First-principles data

According to GAM, NaAg3ZrSe4 in P-43m has a formation energy per atom of -0.55 eV per atom.

According to r2SCAN+D3(BJ)-ATM, Pd4Au5(110) in #139 (d_slab = 12.0 Å) has a specific surface energy of 1.56 J m-2.

According to HSE, NiAu(101) in #129 (d_slab = 10.4 Å) has a calculated energy gap of 0.00 eV.

At the PET-MAD-S 1.6 (machine-learned potential) level, neutral Mg on the Sn site (site 1 of 2) in Mg5AgSn4 in #123 (vs. pure elements, 40 atoms/cell) shows a formation enthalpy of -0.03 eV.

At the vdW-DF-C09 level, ordered Zr0.75Ti0.25O2 in #65 shows a calculated widest band gap in the vicinity of the Fermi level of 2.545 eV and a calculated HOMO-LUMO gap of 2.545 eV.

According to HSE, a neutral Sn vacancy in LaAg2Sn2 in I4/mmm (25-atom cell) has a density of states N(E) averaged over approximately EF ± 0.4 eV of 0.302 states/eV per atom.

At the r2SCAN+rVV10 level, Ge2SbS3 in #2 shows a lattice parameter a of 3.563 angstrom, a b of 7.526 angstrom and a lattice parameter c of 10.54 angstrom.

At the r2SCAN+D3(BJ)-ATM level, VWAsP in Pmn21 shows a calculated energy gap of 0.00 eV.

At the r²SCAN level, a thin film exposing the (001) face of Ba4InO (slab thickness of about 9 Å, indexed in the ordered cell, Ba atoms nearest the surface replaced with Sr) shows a work function of 2.28 eV.

At the r²SCAN level, LaAuAs(11-20) in #156 (d_slab = 6.6 Å) shows a density of states N(E) averaged over approximately EF ± 0.2 eV of 0.474 states/eV per atom.

According to N12, BiAs3S6 in #11 has a calculated energy gap of 1.01 eV.

At the HSE level, tricobalt boride(100) in #62 (d_slab = 7.6 Å) shows a calculated energy gap of 0.00 eV. As measured, bulk Co3B (Pnma) has a band gap of 0 eV (a metal, no gap).

According to HSE, the (10-10) surface of Sc4PdNi3 in R-3m (3.9 Å film) has a calculated energy gap of 0.00 eV.

According to SCAN, a substitutional Br impurity at the Se site in Sc4As3Se in #221 (sublattice concentration 1/4) has a density of states N(E) averaged over approximately EF ± 0.4 eV of 0.269 states/eV per atom.

At the r²SCAN level, AgAl3 in #129 shows an atomic volume of 16.3 Å³/atom.

According to r²SCAN, neutral Te on the S site (site 4 of 4) in a sheet of W2MoS4Te2 (supercell of 27 atoms) (remark: doubtful) has an electron affinity (EA) of 3.36 eV.

At the HSE level, a substitutional As impurity at the Si site in Y2Pt4Ga3Si in #115 (sublattice concentration 1/4) shows a substitution energy of 0.51 eV.

According to r²SCAN, PtAu8Ag6(10-11) in #148 (d_slab = 11.7 Å) has a specific surface energy of 0.97 J m-2.

According to LDA, a substitutional Mn impurity at the Ru site in half-Heusler VRuSb (sublattice concentration 1/8) (remark: doubtful: it includes the strain energy of another functional's geometry) has a substitution energy of 0.80 eV.

At the GGA-PBEsol level, NaTbS2 in #166 shows a maximum site-projected spin moment of 5.863 Bohr magnetons.

At the GGA-PBEsol level, a substitutional In impurity at the Sn site in NiSnSb in #166 (doped with 25% indium) shows a density of states N(E) averaged over approximately EF ± 0.4 eV of 0.476 states/eV per atom.

At the GGA-PBEsol level, Pd substituting for Ni in CoFeNiO4 in Imma (1 in 4) (remark: doubtful) shows a lattice parameter a of 5.716 angstrom, a b of 5.736 angstrom, a lattice parameter c of 8.231 angstrom, an average nearest-neighbor distance at the 6-coordinate dopant site of 2.073 angstrom and a relative variation of the volume per atom of 2.427 %.

According to r2SCAN+rVV10, the (100) surface of Pb2OF2 in P42/nmc (8.2 Å film) has a VBM depth below vacuum of 6.59 eV.

According to PBEsol+DMFT, ordered Zr0.5Ti0.5AsTe in #44 has a calculated energy gap of 0.00 eV.

At the evGW0@r2SCAN level, zinc metasilicate in #72 shows a calculated widest band gap in the vicinity of the Fermi level of 6.726 eV and a calculated HOMO-LUMO gap of 6.726 eV.

According to r2SCAN+rVV10, NiTi2O5(001) in #63 (d_slab = 14.8 Å) has a maximum site-projected spin moment of 1.664 Bohr magnetons.

At the r²SCAN level, Ca2CoCu2O5 in Cmmm (remark: doubtful: the cell and its end members may not have kept one structure) shows a formation energy referenced to the Cmmm phases of Ca2Cu3O5 and Ca2Co3O5 of -3.510 meV atom⁻¹.

According to GGA-PBEsol, SrAg2Bi2(100) in #129 (d_slab = 9.5 Å) has a specific surface energy of 0.59 J m-2.

According to HISS, Cd3Se2Te(010) in #44 (d_slab = 13.2 Å) has a VBM depth below vacuum of 6.13 eV.

According to r2SCAN+rVV10, neutral Zr on the Se site (next to 3 Li and 3 Mn) in LiZrMn2Se6 in #164 (supercell of 30 atoms) has a density of states N(E) averaged over approximately EF ± 0.4 eV of 0.348 states/eV per atom, an electron spin polarization in an energy window around EF of 53.03 %, a net spin magnetic moment per cell of 21.16 Bohr magnetons and a maximum site-projected spin moment of 3.847 Bohr magnetons.

According to optB88-vdW, Y4RhAl in F-43m has a density of states N(E) averaged over approximately EF ± 0.4 eV of 0.864 states/eV per atom.

According to HSE, a neutral Se vacancy in ordered Mg0.25Zn0.75Se in #215 (supercell of 32 atoms) has a calculated widest band gap in the vicinity of the Fermi level of 2.740 eV and a calculated HOMO-LUMO gap of 2.740 eV.